First-principles data

crystal  case  method  remark  result
LuRu on top of Al₂O₃  -  r²SCAN  a learned potential made the glass  work function of the separated electrode 2.905 eV; unrelaxed W_sep 3.020 J m-2
SrBi₂Ta₂O₉(100)/MgGeP₂(001)  -  r²SCAN+rVV10 with HSE06 band edges  -  valence band discontinuity ΔEv (positive if higher in SrBi₂Ta₂O₉) -2.11 eV; conduction band discontinuity ΔEc (positive if higher in SrBi₂Ta₂O₉) -0.46 eV
HfRu(100) grown on monoclinic MoO₂(100)  -  r²SCAN+rVV10  -  W_sep 3.33 J m-2; smallest cross-interface atomic separation 1.99 Å; V_CPD 0.02 eV
vertical SnS/GaTe heterostructure of monolayers  -  r²SCAN+rVV10 with HSE06 band edges  this method failed a lab check: barrier for holes  valence band discontinuity ΔEv (positive if higher in GaTe) -0.572 eV
HfSi₂/Si(111), with segregated Zr  -  r²SCAN with HSE06 band edges  this method failed its lab check  Schottky barrier height for electrons 0.47 eV; Schottky barrier height for holes 0.65 eV
InAlP (In fraction 0.75)/InGaAs (In fraction 0.25) interface, (001) orientation, at the in-plane lattice constant of GaAs  -  HSE06 + SOC  -  conduction band discontinuity ΔEc (positive if higher in In₀.₂₅Ga₀.₇₅As) -0.440 eV; valence band discontinuity ΔEv (positive if higher in In₀.₇₅Al₀.₂₅P) -0.612 eV; calculated energy gap of In₀.₇₅Al₀.₂₅P 2.002 eV; calculated energy gap of In₀.₂₅Ga₀.₇₅As 0.950 eV
Ti in place of Pt at the interface of PtSi(001) on Si(001)  0.84×10¹⁴ per cm²  HSE06  an idealized interface; the same calculation in r2SCAN failed its lab check  ΦBn 0.88 eV; p-type SBH 0.27 eV
P substituting for Si at the NiSi₂(001)/Si(001) interface  1.69×10¹⁴ atoms/cm²  HSE06  the Fermi level reaches a band edge; an idealized interface; the same calculation in r2SCAN failed its lab check  electron barrier change due to interface doping, ΦBn(doped) − ΦBn(clean) -0.37 eV
cubic LaAlO₃(110)/RbHgF₃(110)  -  r²SCAN+rVV10 with HSE06 band edges  -  valence band discontinuity ΔEv (positive if higher in LaAlO₃) 0.94 eV; conduction band discontinuity ΔEc (positive if higher in LaAlO₃) 3.58 eV
P63/mmc NbSe2(0001) on R-3m RbErS2(0001)  -  r²SCAN+rVV10  this method failed a lab check: work of separation  W_sep 0.50 J m-2
NbCo2Ga on 3C-SiC(110)  -  r²SCAN with HSE06 band edges  this method failed its lab check  Schottky barrier height for electrons 0.70 eV; Schottky barrier height for holes 1.52 eV
F-43m BP(111)A on F-43m SiC(111)B, fit 3  -  HSE06  not checked against measurements  valence band discontinuity ΔEv (positive if higher in BP) 1.96 eV; conduction band discontinuity ΔEc (positive if higher in BP) 1.70 eV
La(111)–La₂O₃(0001) interface  -  r²SCAN+rVV10  -  interfacial distance 2.25 Å
TiP/6H-SiC(000-1)  -  r²SCAN with HSE06 band edges  this method failed its lab check  Schottky barrier height for electrons 1.50 eV; Schottky barrier height for holes 1.41 eV
NiSi2 on diamond(001)  -  r²SCAN  -  interfacial energy per unit area (γ_int) 3.22 J m-2
Ta₂C(01-11) grown on GaAs(110)  -  r²SCAN+rVV10  -  smallest cross-interface atomic separation 2.26 Å; interface dipole barrier 0.37 eV
Zn(0001) contact on Sn₂S₃(001)  -  r²SCAN+rVV10 with HSE06 band edges  this method failed a lab check: a barrier's change between two metals on one substrate  Schottky barrier height for electrons 0.30 eV; Schottky barrier height for holes 0.92 eV
AlSb/InGaAs (In fraction 0.875) interface, (110) orientation, at the in-plane lattice constant of GaSb  -  HSE06 + SOC  -  conduction band discontinuity ΔEc (positive if higher in In₀.₈₇₅Ga₀.₁₂₅As) -1.457 eV; valence band discontinuity ΔEv (positive if higher in AlSb) 0.200 eV; calculated energy gap of AlSb 1.433 eV; calculated energy gap of In₀.₈₇₅Ga₀.₁₂₅As 0.177 eV
NbSe₂(0001) grown on SiC₂N₄(111)  -  r²SCAN+rVV10  -  smallest cross-interface atomic separation 1.89 Å
cubic La₂O₃(110)/CdSiAs₂(110)  -  r²SCAN+rVV10 with HSE06 band edges  -  valence band discontinuity ΔEv (positive if higher in La₂O₃) -2.68 eV; conduction band discontinuity ΔEc (positive if higher in La₂O₃) 0.78 eV
Mo₃Ge/c-BN(110)  -  r²SCAN  -  interfacial energy per unit area (γ_int) 4.03 J m-2
In₀.₂₅Al₀.₅₆₂₅Ga₀.₁₈₇₅Sb/CdS₀.₁₂₅Se₀.₂₅Te₀.₆₂₅ interface, (110) orientation, at the in-plane lattice constant of MgSe₀.₅Te₀.₅  -  HSE06 + SOC  -  valence band discontinuity ΔEv (positive if higher in In₀.₂₅Al₀.₅₆₂₅Ga₀.₁₈₇₅Sb) 0.688 eV; calculated energy gap of In₀.₂₅Al₀.₅₆₂₅Ga₀.₁₈₇₅Sb 1.167 eV; calculated energy gap of CdS₀.₁₂₅Se₀.₂₅Te₀.₆₂₅ 1.126 eV
Ti3Cu4 on Ge(001)  -  r²SCAN  -  interfacial energy per unit area (γ_int) -0.31 J m-2
TiN(001)–LaGaO₃(120) interface  -  r²SCAN+rVV10  this method failed its lab check  W_sep 1.09 J m-2; Wad (capped at 2γ_metal) 1.09 J m-2; equilibrium wetting angle θeq 113 degrees
Cu₂ZnGeS₄(110)/InGaSb₂(100) [zincblende (110)]  -  r²SCAN+rVV10 with HSE06 band edges  -  valence band discontinuity ΔEv (positive if higher in Cu₂ZnGeS₄) -0.74 eV; conduction band discontinuity ΔEc (positive if higher in Cu₂ZnGeS₄) 0.81 eV
I41md NbAs(101) on P-6m2 GaSe(0001)  -  r²SCAN+rVV10  -  smallest cross-interface atomic separation 2.87 Å; interface dipole barrier 0.44 eV
NbIr(101) grown on AgInSe₂(101)  -  r²SCAN+rVV10  this method failed a lab check: work of separation  W_sep 1.95 J m-2
ZrN/CdS(0001)  -  r²SCAN  -  interfacial energy per unit area (γ_int) 0.51 J m-2
TaPd₃/CdZnTe₂(110)  -  r²SCAN with HSE06 band edges  this method failed its lab check  Schottky barrier height for electrons 0.71 eV; Schottky barrier height for holes 0.77 eV
Bi(0001)–MoSi₂(101) interface  -  r²SCAN+rVV10  -  W_sep 0.97 J m-2; Wad (capped at 2γ_metal) 0.62 J m-2; equilibrium wetting angle θeq 0 degrees; interfacial distance 2.10 Å
TiGe₂(010) contact on KLaS₂(0001)  -  r²SCAN+rVV10 with HSE06 band edges  this method failed a lab check: a barrier's change between two metals on one substrate  Schottky barrier height for electrons 3.08 eV; Schottky barrier height for holes 0.37 eV
LaGa₀.₅Sc₀.₅O₃/YScO₃ interface, (001) orientation, at the in-plane lattice constant of YScO₃  -  a dielectric-dependent hybrid + SOC  this method failed a lab check: barrier for electrons  conduction band discontinuity ΔEc (positive if higher in YScO₃) 0.063 eV